Calculated properties

1. AsC2GaMn4 in P-6m2, no. 187: HSE06 calculated VBM–CBM gap 0.00 eV
2. CaRhGeSi2 in I4mm, (100) surface, 4.2 Å film: HSE06 calculated VBM–CBM gap 0.00 eV
3. FrVTe2 in C2/c: PBEsol+SOC calculated VBM–CBM gap 0.00 eV
4. Al2Ga2Rh3(0001) slab in R-3m, no. 166, t_film = 6.7 Å: HISS+SOC calculated VBM–CBM gap 0.00 eV
5. GaMgSc in P6_3/mmc, no. 194: HSE06 calculated VBM–CBM gap 0.00 eV
6. CaSb in P63/mmc, (10-10) surface, 8.2 Å film: GGA-PBEsol calculated VBM–CBM gap 0.00 eV
7. zirconium tritelluride in P2_1/m, no. 11: HSEsol calculated VBM–CBM gap 0.00 eV; vs lab value: band gap = 0 eV (monoclinic, a metal, no gap)
8. Li2TiF6 in P-31m: HSEsol calculated VBM–CBM gap 6.78 eV